Relaxed structures from a DFT study of Au on Al's site at the Sb core of the 90° Shockley partial in AlSb (F-43m)

They can include metastable forms and reference structures, such as a clean host or a free molecule. Learned potentials proposed many of the starting structures, and made any amorphous part.

The defect in the dipole's cell (Al287AuSb288), relaxed in r2SCAN:
576
Lattice="21.3824 -21.4636 0.0156 23.9224 21.4636 -0.0279 0 0 17.4789" pbc="T T T"
Sb 22.243 -18.342 0.016
Sb 17.064 -14.75 0.015
Al 19.594 -13.855 0.018
Sb 11.966 -11.172 0.02
Sb 19.563 -11.175 0.028
Sb 22.137 -7.592 0.03
Sb 29.63 -7.613 0.005
Al 32.14 -6.756 0.025
Al 9.38 -6.664 0.016
Al 24.659 -6.691 0.01
Sb 32.2 -4.077 0.025
Sb 9.282 -3.984 0.018
Sb 24.79 -4.011 0.008
Al 4.178 -3.115 0.014
Al 27.316 -3.106 -0.003
Al 1.23 0.452 0.027
Sb 23.029 3.13 0
Sb 38.583 3.084 0.015
Sb 15.634 3.256 -0.008
Al 25.565 4.045 0
Al 41.107 4.036 -0.008
Al 18.126 4.075 0.001
Sb 18.2 6.73 0.007
Sb 25.687 6.719 0.003
Sb 33.324 6.656 0.038
Al 20.7 7.613 0.001
Al 28.224 7.607 0.008
Al 35.868 7.582 0.004
Sb 20.726 10.28 0.006
Sb 28.268 10.287 0.003
Al 15.713 11.111 0.028
Al 23.229 11.187 -0.003
Al 30.802 11.182 0.016
Sb 23.192 13.863 -0.006
Sb 30.778 13.867 -0.002
Al 18.185 14.664 -0.007
Al 25.703 14.763 -0.008
Sb 25.586 17.439 -0.019
Al 20.548 18.308 -0.016
Al 22.083 -10.272 0.092
Sb 3.782 -0.449 0.091
Al 8.66 0.437 0.059
Al 33.301 3.952 0.093
Sb 15.694 13.771 0.075
Al 34.72 -3.283 0.218
Al 15.1 0.666 0.316
Sb 35.249 -0.672 0.738
Al 12.733 0.66 1.401
Sb 37.894 -0.669 1.936
Sb 13.332 -3.892 2.016
Al 13.278 -6.598 2.111
Sb 31.346 -0.499 2.131
Al 26.475 0.472 2.109
Sb 11.935 3.169 2.056
Al 7.061 4.083 2.137
Al 14.382 4.142 2.15
Al 9.466 7.634 2.117
Sb 18.483 -18.325 2.195
Al 20.998 -17.422 2.2
Sb 20.868 -14.751 2.198
Sb 28.353 -14.718 2.164
Al 15.751 -13.889 2.198
Al 23.381 -13.856 2.197
Sb 15.743 -11.186 2.192
Sb 23.356 -11.185 2.232
Sb 30.822 -11.177 2.161
Al 33.343 -10.364 2.18
Al 18.283 -10.283 2.201
Al 25.856 -10.271 2.194
Al 10.7 -10.228 2.209
Sb 33.342 -7.716 2.189
Sb 18.339 -7.593 2.203
Sb 25.888 -7.598 2.191
Sb 10.719 -7.515 2.197
Al 20.878 -6.691 2.201
Al 28.4 -6.719 2.184
Sb 5.498 -3.989 2.207
Sb 21.016 -4.012 2.204
Sb 28.499 -4.041 2.182
Al 38.262 -3.312 2.192
Al 31.009 -3.176 2.203
Al 15.98 -3.079 2.154
Al 23.56 -3.105 2.187
Al 8.026 -3.036 2.243
Sb 23.915 -0.438 2.169
Al 19.045 0.436 2.214
Al 5.103 0.467 2.248
Al 42.793 0.473 2.154
Sb 4.601 3.124 2.175
Sb 19.297 3.112 2.186
Sb 26.837 3.136 2.173
Al 37.18 3.896 2.196
Al 21.804 4.029 2.189
Al 29.415 4.006 2.183
Sb 37.13 6.615 2.181
Sb 21.925 6.703 2.187
Sb 29.504 6.695 2.186
Sb 14.445 6.785 2.185
Al 16.959 7.598 2.194
Al 24.438 7.618 2.188
Al 32.06 7.57 2.232
Sb 16.97 10.254 2.209
Sb 24.484 10.295 2.186
Sb 32.095 10.278 2.2
Al 19.467 11.153 2.191
Al 27.006 11.198 2.187
Sb 19.432 13.821 2.191
Sb 26.985 13.879 2.18
Al 21.923 14.737 2.18
Al 29.511 14.791 2.186
Sb 21.803 17.41 2.169
Al 24.291 18.328 2.165
Sb 23.93 20.998 2.173
Al 35.836 -6.866 2.302
Sb 16.551 -0.456 2.254
Sb 34.533 3.038 2.326
Sb 35.799 -4.214 2.43
Sb 7.706 -0.362 2.409
Al 33.792 0.457 2.66
Sb 12.773 -0.405 3.938
Al 38.904 0.455 4.237
Sb 14.512 -7.519 4.34
Al 12.174 -3.005 4.264
Sb 27.593 -0.45 4.332
Sb 41.489 -0.465 4.277
Al 30.098 0.465 4.259
Sb 15.552 3.104 4.314
Al 41.104 4.029 4.344
Al 10.733 4.12 4.265
Sb 10.71 6.777 4.293
Al 20.549 18.331 4.346
Sb 22.253 -18.337 4.382
Al 24.754 -17.435 4.384
Sb 17.064 -14.757 4.376
Sb 24.628 -14.768 4.378
Al 19.595 -13.861 4.377
Al 27.124 -13.862 4.37
Sb 11.957 -11.183 4.389
Sb 19.561 -11.182 4.375
Sb 27.085 -11.195 4.37
Al 22.082 -10.278 4.373
Al 29.586 -10.326 4.357
Al 14.482 -10.229 4.364
Sb 29.58 -7.671 4.367
Sb 22.134 -7.602 4.372
Al 32.099 -6.895 4.373
Al 17.077 -6.661 4.384
Al 24.654 -6.698 4.37
Al 9.465 -6.54 4.391
Sb 32.094 -4.259 4.364
Sb 39.487 -4.109 4.405
Sb 17.175 -3.972 4.395
Sb 24.782 -4.022 4.366
Sb 9.489 -3.807 4.393
Al 4.151 -3.126 4.381
Al 19.761 -3.1 4.382
Al 27.303 -3.123 4.362
Sb 3.781 -0.454 4.376
Al 15.276 0.416 4.415
Al 1.253 0.461 4.356
Al 22.713 0.462 4.39
Sb 23.043 3.13 4.369
Sb 30.664 3.098 4.393
Sb 38.56 3.113 4.362
Sb 8.236 3.262 4.357
Al 18.054 3.997 4.366
Al 25.579 4.041 4.36
Sb 33.32 6.643 4.443
Sb 18.167 6.673 4.377
Sb 25.703 6.722 4.365
Al 13.208 7.637 4.366
Al 20.671 7.58 4.371
Al 28.239 7.621 4.366
Al 35.869 7.567 4.374
Sb 13.202 10.285 4.373
Sb 20.711 10.252 4.371
Sb 28.295 10.311 4.366
Al 15.723 11.099 4.403
Al 23.214 11.17 4.37
Al 30.833 11.23 4.376
Sb 15.716 13.749 4.446
Sb 23.181 13.846 4.365
Sb 30.847 13.936 4.364
Al 18.188 14.685 4.386
Al 25.69 14.75 4.362
Sb 25.567 17.424 4.351
Sb 20.155 -0.441 4.454
Al 33.288 3.937 4.511
Al 34.515 -3.307 4.606
Al 8.821 0.672 4.692
Sb 34.012 -0.685 5.143
Al 11.183 0.655 5.784
Sb 31.355 -0.669 6.311
Sb 11.907 3.17 6.434
Sb 15.763 -11.154 6.543
Sb 23.344 -11.197 6.518
Sb 30.825 -11.182 6.547
Al 25.844 -10.287 6.548
Al 20.891 -6.692 6.549
Sb 21.029 -4.019 6.548
Sb 13.322 -3.891 6.542
Al 30.961 -3.301 6.536
Sb 37.9 -0.515 6.472
Al 26.46 0.488 6.54
Al 42.776 0.459 6.465
Al 14.403 4.032 6.512
Al 21.792 4.015 6.549
Sb 14.431 6.701 6.533
Al 9.473 7.623 6.498
Al 24.435 7.603 6.55
Sb 26.973 13.86 6.545
Al 21.924 14.743 6.548
Al 29.497 14.763 6.543
Sb 21.806 17.421 6.534
Al 24.297 18.337 6.535
Sb 23.954 21.013 6.51
Sb 18.459 -18.337 6.559
Al 20.982 -17.436 6.564
Sb 20.856 -14.761 6.563
Sb 28.351 -14.71 6.578
Al 23.371 -13.869 6.56
Al 15.794 -13.842 6.56
Al 18.3 -10.273 6.553
Al 33.336 -10.335 6.577
Al 10.701 -10.233 6.576
Sb 33.338 -7.684 6.583
Sb 18.355 -7.592 6.552
Sb 25.868 -7.617 6.554
Sb 10.718 -7.52 6.574
Al 35.844 -6.856 6.639
Al 28.38 -6.757 6.553
Al 13.273 -6.6 6.553
Sb 28.448 -4.091 6.554
Sb 5.472 -4.024 6.557
Al 38.224 -3.197 6.566
Al 7.987 -3.061 6.559
Al 23.572 -3.111 6.552
Al 15.937 -3.048 6.609
Sb 23.938 -0.448 6.563
Al 18.834 0.442 6.627
Al 4.893 0.457 6.606
Sb 4.595 3.135 6.565
Sb 19.271 3.102 6.559
Sb 26.819 3.15 6.554
Al 29.38 4.039 6.552
Al 37.276 4.018 6.581
Al 7.065 4.092 6.572
Sb 21.918 6.694 6.554
Sb 29.491 6.719 6.56
Sb 37.188 6.702 6.556
Al 16.937 7.57 6.562
Al 32.042 7.602 6.598
Sb 16.962 10.233 6.585
Sb 24.48 10.282 6.552
Sb 32.088 10.299 6.57
Al 19.464 11.129 6.557
Al 27.003 11.18 6.551
Sb 19.443 13.794 6.555
Sb 35.811 -4.203 6.718
Sb 7.381 -0.441 6.654
Sb 34.738 3.086 6.701
Sb 16.225 -0.374 6.775
Al 35.472 0.501 7.024
Sb 11.15 -0.431 8.298
Al 11.802 -3.03 8.628
Al 39.152 0.444 8.604
Al 30.361 0.462 8.613
Al 10.744 4.104 8.633
Sb 22.243 -18.342 8.75
Sb 17.064 -14.75 8.748
Al 19.593 -13.855 8.748
Al 27.102 -13.806 8.748
Sb 19.561 -11.176 8.73
Al 14.509 -10.265 8.743
Al 22.081 -10.272 8.661
Al 29.589 -10.282 8.731
Sb 14.56 -7.572 8.715
Sb 22.137 -7.593 8.726
Sb 29.63 -7.614 8.735
Al 24.658 -6.692 8.74
Sb 39.479 -4.138 8.723
Sb 17.24 -4.031 8.744
Sb 24.789 -4.011 8.74
Al 19.805 -3.143 8.75
Al 27.316 -3.107 8.734
Sb 20.174 -0.476 8.745
Sb 41.654 -0.475 8.684
Sb 27.769 -0.446 8.66
Al 22.695 0.465 8.723
Sb 8.298 3.126 8.727
Sb 23.028 3.13 8.738
Sb 30.696 3.12 8.71
Sb 15.634 3.256 8.733
Al 25.565 4.045 8.738
Al 41.107 4.036 8.73
Al 18.126 4.075 8.745
Sb 18.201 6.731 8.749
Sb 25.687 6.719 8.741
Sb 10.704 6.757 8.682
Al 13.213 7.596 8.717
Al 20.701 7.614 8.742
Al 28.224 7.607 8.747
Al 35.868 7.582 8.741
Sb 13.207 10.247 8.73
Sb 20.726 10.28 8.747
Sb 28.268 10.287 8.743
Al 23.23 11.187 8.737
Sb 23.192 13.863 8.734
Sb 30.778 13.867 8.739
Al 18.185 14.664 8.731
Al 25.703 14.762 8.731
Sb 25.586 17.439 8.721
Al 20.548 18.309 8.721
Al 24.735 -17.417 8.762
Sb 24.609 -14.733 8.764
Sb 11.965 -11.172 8.766
Sb 27.069 -11.141 8.751
Al 32.14 -6.756 8.76
Al 9.38 -6.664 8.761
Al 17.127 -6.713 8.762
Sb 32.199 -4.078 8.76
Sb 9.282 -3.985 8.761
Al 4.178 -3.115 8.755
Sb 3.783 -0.449 8.835
Al 8.66 0.436 8.805
Al 1.231 0.452 8.764
Sb 38.582 3.084 8.753
Al 33.301 3.953 8.829
Sb 33.324 6.656 8.775
Al 15.713 11.111 8.77
Al 30.802 11.182 8.758
Sb 15.694 13.771 8.815
Al 34.719 -3.283 8.954
Al 15.1 0.666 9.061
Sb 35.249 -0.673 9.475
Al 12.732 0.66 10.144
Sb 37.894 -0.676 10.669
Sb 13.332 -3.894 10.761
Al 26.479 0.475 10.846
Sb 11.936 3.169 10.797
Sb 18.478 -18.33 10.933
Al 20.995 -17.428 10.933
Sb 20.852 -14.761 10.931
Sb 28.345 -14.712 10.916
Al 15.747 -13.896 10.934
Al 23.332 -13.786 10.937
Sb 15.771 -11.194 10.932
Sb 30.809 -11.175 10.914
Sb 23.258 -11.104 10.854
Al 33.333 -10.364 10.926
Al 25.783 -10.25 10.927
Sb 33.337 -7.716 10.928
Sb 25.898 -7.581 10.921
Sb 10.719 -7.515 10.942
Al 28.408 -6.712 10.914
Al 13.278 -6.6 10.861
Sb 5.496 -3.991 10.948
Sb 21.035 -4.046 10.948
Sb 28.505 -4.034 10.918
Al 38.261 -3.317 10.929
Al 31.014 -3.173 10.939
Al 15.981 -3.078 10.905
Al 23.567 -3.103 10.921
Sb 31.349 -0.497 10.869
Sb 23.918 -0.435 10.905
Al 42.79 0.47 10.891
Sb 4.593 3.133 10.929
Sb 19.298 3.11 10.931
Sb 26.838 3.139 10.91
Al 37.177 3.893 10.933
Al 21.805 4.027 10.929
Al 29.417 4.008 10.921
Al 7.056 4.089 10.882
Al 14.382 4.145 10.89
Sb 37.125 6.612 10.917
Sb 21.926 6.701 10.927
Sb 29.506 6.696 10.925
Sb 14.447 6.787 10.926
Al 9.459 7.636 10.862
Al 16.96 7.601 10.934
Al 24.438 7.616 10.927
Sb 16.972 10.257 10.95
Sb 24.484 10.295 10.925
Sb 32.097 10.278 10.942
Al 19.468 11.155 10.931
Al 27.005 11.197 10.926
Sb 19.432 13.823 10.931
Sb 26.983 13.879 10.92
Al 21.923 14.738 10.92
Al 29.509 14.79 10.926
Sb 21.803 17.412 10.908
Al 24.291 18.33 10.904
Sb 23.929 21.001 10.911
Al 18.343 -10.325 10.959
Al 10.703 -10.228 10.955
Sb 18.381 -7.627 10.959
Al 35.831 -6.867 11.041
Al 20.936 -6.751 10.955
Al 8.023 -3.035 10.984
Sb 16.552 -0.456 10.998
Al 19.046 0.434 10.961
Al 5.099 0.474 10.995
Al 32.062 7.571 10.971
Sb 34.532 3.039 11.063
Sb 35.796 -4.215 11.167
Sb 7.7 -0.361 11.152
Al 33.795 0.458 11.398
Sb 12.774 -0.406 12.676
Al 12.172 -3.003 13.004
Sb 41.487 -0.467 13.016
Al 38.895 0.437 12.976
Al 30.112 0.478 12.998
Al 10.732 4.121 13.005
Sb 10.71 6.777 13.033
Sb 22.248 -18.331 13.122
Al 24.735 -17.392 13.124
Sb 17.015 -14.81 13.116
Sb 24.587 -14.711 13.117
Al 19.539 -13.946 13.117
Al 27.095 -13.841 13.11
Sb 19.597 -11.31 13.112
Sb 11.973 -11.183 13.129
Sb 27.019 -11.175 13.109
Au 22.066 -10.27 13.113
Al 29.538 -10.323 13.097
Al 14.508 -10.236 13.104
Sb 29.573 -7.668 13.106
Sb 22.281 -7.595 13.111
Sb 14.529 -7.525 13.079
Al 32.094 -6.896 13.113
Al 17.105 -6.68 13.124
Al 24.728 -6.618 13.11
Al 9.461 -6.538 13.13
Sb 32.093 -4.259 13.103
Sb 39.485 -4.109 13.145
Sb 17.185 -3.987 13.134
Sb 24.82 -3.959 13.105
Sb 9.487 -3.805 13.133
Al 4.149 -3.127 13.121
Al 19.775 -3.126 13.121
Al 27.337 -3.09 13.102
Sb 3.776 -0.456 13.116
Sb 27.609 -0.425 13.072
Al 1.251 0.466 13.095
Al 22.715 0.457 13.129
Sb 15.552 3.106 13.053
Sb 23.045 3.126 13.109
Sb 30.671 3.108 13.133
Sb 38.538 3.088 13.101
Sb 8.235 3.263 13.097
Al 18.053 4.001 13.105
Al 25.581 4.039 13.099
Al 41.08 3.991 13.084
Sb 18.167 6.676 13.116
Sb 25.704 6.721 13.105
Al 13.207 7.639 13.105
Al 20.672 7.58 13.11
Al 28.24 7.621 13.106
Al 35.874 7.569 13.114
Sb 13.201 10.287 13.113
Sb 20.712 10.252 13.11
Sb 28.294 10.311 13.106
Al 15.722 11.101 13.142
Al 23.214 11.17 13.11
Al 30.832 11.229 13.116
Sb 23.18 13.846 13.105
Sb 30.845 13.935 13.104
Al 18.186 14.685 13.126
Al 25.689 14.75 13.101
Sb 25.565 17.424 13.091
Al 20.548 18.33 13.086
Sb 20.162 -0.459 13.194
Al 15.274 0.419 13.154
Sb 33.324 6.647 13.183
Sb 15.713 13.75 13.186
Al 34.515 -3.309 13.345
Al 33.293 3.942 13.251
Al 8.82 0.673 13.434
Sb 34.016 -0.686 13.881
Al 11.182 0.655 14.517
Sb 31.359 -0.665 15.05
Sb 37.9 -0.522 15.218
Al 42.773 0.455 15.207
Sb 11.908 3.169 15.171
Al 14.402 4.034 15.249
Al 9.466 7.625 15.232
Sb 23.953 21.015 15.25
Sb 18.455 -18.343 15.3
Al 20.978 -17.441 15.311
Sb 20.841 -14.771 15.309
Sb 28.344 -14.705 15.304
Al 15.791 -13.849 15.303
Al 23.325 -13.798 15.3
Sb 15.795 -11.161 15.281
Sb 30.811 -11.178 15.273
Al 18.365 -10.314 15.273
Al 25.772 -10.267 15.293
Al 33.325 -10.335 15.311
Al 10.704 -10.233 15.31
Sb 33.332 -7.684 15.323
Sb 18.399 -7.625 15.275
Sb 25.878 -7.6 15.303
Sb 10.718 -7.521 15.309
Al 28.389 -6.75 15.3
Al 20.95 -6.749 15.274
Al 13.274 -6.602 15.281
Sb 28.455 -4.084 15.297
Sb 5.47 -4.025 15.295
Sb 21.048 -4.05 15.283
Sb 13.322 -3.893 15.276
Al 30.967 -3.297 15.278
Al 38.222 -3.202 15.309
Al 7.984 -3.058 15.297
Al 23.579 -3.107 15.296
Al 15.939 -3.047 15.337
Sb 23.94 -0.443 15.307
Al 4.887 0.465 15.34
Al 26.463 0.492 15.282
Sb 4.588 3.144 15.291
Sb 19.272 3.102 15.293
Sb 26.821 3.153 15.296
Al 21.793 4.013 15.288
Al 29.382 4.04 15.293
Al 37.273 4.014 15.323
Al 7.06 4.098 15.307
Sb 14.431 6.702 15.271
Sb 21.919 6.692 15.293
Sb 29.493 6.72 15.3
Sb 37.185 6.699 15.3
Al 16.937 7.572 15.301
Al 24.436 7.602 15.289
Al 32.044 7.602 15.338
Sb 16.964 10.234 15.323
Sb 24.48 10.281 15.291
Sb 32.09 10.3 15.308
Al 19.465 11.13 15.296
Al 27.002 11.18 15.29
Sb 19.442 13.795 15.295
Sb 26.972 13.859 15.284
Al 21.923 14.744 15.287
Al 29.495 14.763 15.282
Sb 21.806 17.423 15.274
Al 24.297 18.339 15.275
Sb 23.247 -11.116 15.374
Al 35.839 -6.858 15.38
Sb 7.375 -0.437 15.392
Al 18.835 0.441 15.359
Sb 34.735 3.085 15.443
Sb 35.808 -4.205 15.459
Sb 16.226 -0.374 15.509
Al 35.473 0.499 15.765
Sb 11.151 -0.43 17.032
Al 39.152 0.443 17.346
Sb 14.561 -7.572 17.44
Al 11.802 -3.029 17.361
Sb 41.655 -0.475 17.428
Sb 27.769 -0.446 17.402
Al 30.361 0.462 17.354
Al 10.744 4.104 17.369
Sb 10.704 6.757 17.413
Al 24.735 -17.416 17.488
Sb 24.61 -14.733 17.474
Al 27.103 -13.806 17.476
Sb 27.069 -11.142 17.47
Al 14.511 -10.265 17.467
Al 29.588 -10.282 17.461
Al 17.128 -6.712 17.459
Sb 39.478 -4.138 17.465
Sb 17.241 -4.031 17.468
Al 19.806 -3.141 17.472
Sb 20.173 -0.474 17.472
Al 22.694 0.466 17.466
Sb 8.298 3.126 17.458
Sb 30.696 3.12 17.452
Al 13.213 7.596 17.454
Sb 13.207 10.248 17.461
